First-principles data

AgZn2AlTe4 in I-42m, No. 121 was studied in G0W0@r²SCAN (with r²SCAN's spin-orbit coupling added), where its computed Eg^dir (G0W0+SOC) equals 2.05 eV and its computed G0W0+SOC direct–fundamental gap difference equals 0.00 eV.

Within G0W0@r²SCAN (with r²SCAN's spin-orbit coupling added), Ba2BiInS5 in Cmc2_1, No. 36 is found to have a computed Eg^dir (G0W0+SOC) of 2.89 eV and a computed G0W0+SOC direct–fundamental gap difference of 0.44 eV.

Within G0W0@r²SCAN (with r²SCAN's spin-orbit coupling added), Bi2MgO4 in C2/m, No. 12 is found to have a computed Eg^dir (G0W0+SOC) of 4.01 eV and a computed G0W0+SOC direct–fundamental gap difference of 0.50 eV.

InAl2N3 in P6_3mc, No. 186 was studied in G0W0@r²SCAN (with r²SCAN's spin-orbit coupling added), where its computed Eg^dir (G0W0+SOC) equals 2.78 eV and its computed G0W0+SOC direct–fundamental gap difference equals 0.00 eV.

Within G0W0@r²SCAN (with r²SCAN's spin-orbit coupling added), cubic Na3SbSe4 in I-43m is found to have a computed Eg^dir (G0W0+SOC) of 2.57 eV and a computed G0W0+SOC direct–fundamental gap difference of 0.00 eV.

Within G0W0@r²SCAN (with r²SCAN's spin-orbit coupling added), palmierite-type strontium orthovanadate is found to have a computed Eg^dir (G0W0+SOC) of 6.33 eV and a computed G0W0+SOC direct–fundamental gap difference of 0.18 eV.

cubic double perovskite strontium aluminum niobate was studied in G0W0@r²SCAN (with r²SCAN's spin-orbit coupling added), where its computed Eg^dir (G0W0+SOC) equals 5.06 eV and its computed G0W0+SOC direct–fundamental gap difference equals 0.00 eV.

Within G0W0@r²SCAN (with r²SCAN's spin-orbit coupling added), CsGeVS5 in P-1, No. 2 is found to have a computed Eg^dir (G0W0+SOC) of 1.93 eV and a computed G0W0+SOC direct–fundamental gap difference of 0.01 eV.

MgZn2Se3 in Cc, No. 9 was studied in G0W0@r²SCAN (with r²SCAN's spin-orbit coupling added), where its computed Eg^dir (G0W0+SOC) equals 3.21 eV and its computed G0W0+SOC direct–fundamental gap difference equals 0.00 eV.

Sn2(BF4)F3 in Pnma was studied in G0W0@r²SCAN (with r²SCAN's spin-orbit coupling added), where its computed Eg^dir (G0W0+SOC) equals 7.32 eV and its computed G0W0+SOC direct–fundamental gap difference equals 0.00 eV.

BeGeN2 in I-42d, No. 122 was studied in G0W0@r²SCAN (with r²SCAN's spin-orbit coupling added), where its computed Eg^dir (G0W0+SOC) equals 5.06 eV and its computed G0W0+SOC direct–fundamental gap difference equals 0.06 eV.

1T-platinum disulfide was studied in G0W0@r²SCAN (with r²SCAN's spin-orbit coupling added), where its computed Eg^dir (G0W0+SOC) equals 1.97 eV and its computed G0W0+SOC direct–fundamental gap difference equals 0.16 eV.

Within G0W0@r²SCAN, ScAlCO in P63mc is found to have a computed Eg^dir (G0W0+SOC) of 3.76 eV and a computed G0W0+SOC direct–fundamental gap difference of 1.18 eV.

Within G0W0@r²SCAN (with r²SCAN's spin-orbit coupling added), KAg2PS4 in I-42m, No. 121 is found to have a computed Eg^dir (G0W0+SOC) of 3.21 eV and a computed G0W0+SOC direct–fundamental gap difference of 0.73 eV.

Within G0W0@r²SCAN (with r²SCAN's spin-orbit coupling added), Cd3BeSe4 in I-42m, No. 121 is found to have a computed Eg^dir (G0W0+SOC) of 2.22 eV and a computed G0W0+SOC direct–fundamental gap difference of 0.00 eV.

Within G0W0@r²SCAN (with r²SCAN's spin-orbit coupling added), Rb2AgTaS4 in Fddd is found to have a computed Eg^dir (G0W0+SOC) of 4.25 eV and a computed G0W0+SOC direct–fundamental gap difference of 0.00 eV.